formula	case	functional	result
[Cr(C2H4NO2)(H2O)4]²⁺ in aqueous solution	octahedral, quartet, ligand bound by 1 amine N and 1 carboxyl O; ligand, in any protonation state: glycinate	ωB97M-V/SMD//B3LYP-D4 with no outer waters	intrinsic atomic orbital charge on Cr 1.56 e; intrinsic atomic orbital charge on the glycinate ligand -0.36 e; mean intrinsic atomic orbital charge per water ligand 0.20 e; intrinsic atomic orbital charge on the most positive H 0.452 e; spin population on Cr 2.97
aqueous [CrCl2(H2O)4]⁺ ion	octahedrally coordinated, quartet spin state	ωB97M-V/SMD//B3LYP-D4 with no outer waters	intrinsic atomic orbital charge on Cr 1.42 e; mean intrinsic atomic orbital charge per Cl ligand -0.59 e; mean intrinsic atomic orbital charge per water ligand 0.19 e; intrinsic atomic orbital charge on the most positive H 0.446 e; spin population on Cr 2.93
CrF2(OH)2(H2O)2⁻ (aq)	octahedrally coordinated, quartet spin state	ωB97M-V/SMD//B3LYP-D4 with no outer waters	intrinsic atomic orbital charge on Cr 1.54 e; mean intrinsic atomic orbital charge per F ligand -0.74 e; mean intrinsic atomic orbital charge per water ligand 0.12 e; mean intrinsic atomic orbital charge per hydroxide ligand -0.65 e; intrinsic atomic orbital charge on the most positive H 0.429 e; spin population on Cr 2.86
aqueous [CrCl4(OH)(H2O)]²⁻ ion	octahedrally coordinated, quartet spin state	ωB97M-V/SMD//B3LYP-D4 with no outer waters	intrinsic atomic orbital charge on Cr 1.28 e; mean intrinsic atomic orbital charge per Cl ligand -0.69 e; intrinsic atomic orbital charge on the water ligand 0.11 e; intrinsic atomic orbital charge on the hydroxide ligand -0.63 e; intrinsic atomic orbital charge on the most positive H 0.419 e; spin population on Cr 2.97
aqueous [Cr(C6H4O2)(H2O)4]⁺ ion	octahedral, quartet, ligand bound by 2 phenolic O; ligand, in any protonation state: catecholate	ωB97M-V/SMD//B3LYP-D4 with no outer waters	intrinsic atomic orbital charge on Cr 1.53 e; intrinsic atomic orbital charge on the catecholate ligand -1.22 e; mean intrinsic atomic orbital charge per water ligand 0.17 e; intrinsic atomic orbital charge on the most positive H 0.445 e; spin population on Cr 2.90
aqueous [CrO(O2)2(OH)]⁻	roughly pentagonal pyramidal, singlet, ligand bound by 4 O; ligand, in any protonation state: peroxide	ωB97M-V/SMD//B3LYP-D4 with no outer waters	intrinsic atomic orbital charge on Cr 1.39 e; mean intrinsic atomic orbital charge per O2 ligand -0.75 e; intrinsic atomic orbital charge on the oxo ligand -0.40 e; intrinsic atomic orbital charge on the hydroxide ligand -0.48 e; intrinsic atomic orbital charge on the most positive H 0.388 e
[Cr(C2H3O2)(H2O)5]²⁺ in aqueous solution	octahedral, quartet, ligand bound by 1 carboxyl O; ligand, in any protonation state: acetate	ωB97M-V/SMD//B3LYP-D4 with no outer waters	intrinsic atomic orbital charge on Cr 1.59 e; intrinsic atomic orbital charge on the acetate ligand -0.53 e; mean intrinsic atomic orbital charge per water ligand 0.19 e; intrinsic atomic orbital charge on the most positive H 0.452 e; spin population on Cr 2.94
aqueous [Cr(C6H5O7)(H2O)3]	octahedral, quartet, ligand bound by 1 alcohol O and 2 carboxyl O, protonated at carboxyl O; ligand, in any protonation state: citrate	ωB97M-V/SMD//B3LYP-D4 with no outer waters	intrinsic atomic orbital charge on Cr 1.50 e; intrinsic atomic orbital charge on the citrate ligand -2.01 e; mean intrinsic atomic orbital charge per water ligand 0.17 e; intrinsic atomic orbital charge on the most positive H 0.444 e; spin population on Cr 2.92